Simulation summary

LiNiPaO<sub>4</sub> [No. 74] by r2SCAN+U => distance to the next valence band of its spin 0.00 eV
HgMnCl6 [R-3m] by r2SCAN+U+rVV10 => distance to the next valence band of its spin 0.00 eV
Rb<sub>4</sub>Sm<sub>3</sub>PuS<sub>8</sub> [No. 166] by r2SCAN+rVV10 => distance to the next valence band of its spin 0.08 eV, distance to the valence top of the other spin 1.43 eV
MnAu2(CN)8·8H2O [P-1] by r2SCAN+rVV10 => distance to the next valence band of its spin 0.12 eV, distance to the valence top of the other spin 2.68 eV
Tl2OsCl6 [I4/mmm] by r2SCAN+rVV10 => distance to the next valence band of its spin 0.44 eV
Sn<sub>2</sub>MoO<sub>6</sub> [No. 136] by r2SCAN+U => distance to the next valence band of its spin 0.00 eV
LiY2MoO6 [P21/c] by r2SCAN+U => distance to the next valence band of its spin 0.00 eV
BaSm2CoO5 [Immm] by r2SCAN+U => distance to the next valence band of its spin 0.21 eV
KNiPO4 [R-3] by r2SCAN+U => distance to the next valence band of its spin 0.06 eV
AlW<sub>2</sub>MoO<sub>8</sub> [No. 13] by r2SCAN+U => distance to the next valence band of its spin 0.00 eV
MgMn<sub>2</sub>Se<sub>3</sub> [No. 71] by DFT-r2SCAN => distance to the next valence band of its spin 0.00 eV
Rb<sub>2</sub>PuCl<sub>5</sub> [No. 62] by r2SCAN+rVV10 => distance to the next valence band of its spin 0.00 eV, distance to the valence top of the other spin 2.11 eV